Simulation summary

| crystal | system | method | remark | ΔE_B C 1s (ref. C bonded to 2 H, N and C in gaseous BDEAS) [eV] |
|---|---|---|---|---|
| a-SiO2 with OH coverage of 4.1 nm⁻² | C atom (in a molecule with no bond to the surface; bonded to 2 H, N and C; one of 4 alike) of intact adsorbed SiH2(NEt2)2, coverage 0.69 per nm² | r2SCAN ΔSCF on r2SCAN+rVV10 geometries | not checked against measurements; one small patch, and a learned potential made the glass; the surface is metastable, as it has a lower form | -0.15 |